DFT results

Calculations on antiperovskite Ca3SnO (ε = +2.25% along [001], all other strain components zero) with CHGNet 0.3.0+D3(BJ) (machine-learned potential) (remark: without LO-TO splitting) yield a highest Γ-point phonon frequency of 193 cm⁻¹. With GGA-PBE, we obtain for Cu2InGaO4 (P-3m1, #164) (-1.2% biaxial strain parallel to (0001)) (remark: without LO-TO splitting) a highest Γ-point phonon frequency of 695 cm⁻¹. Calculations on D022 TiAl3 with SevenNet-0 (machine-learned potential) (remark: without LO-TO splitting) yield a highest Γ-point phonon frequency of 287 cm⁻¹. Calculations on rutile TiO2 (-0.75% biaxial strain parallel to (001)) with GFN1-xTB (tight binding) (remark: without LO-TO splitting) yield a highest Γ-point phonon frequency of 684 cm⁻¹. Measurements on unstrained TiO2 (rutile, P42/mnm) find a highest zone-centre phonon of 826 cm⁻¹ (Raman-active B2g mode).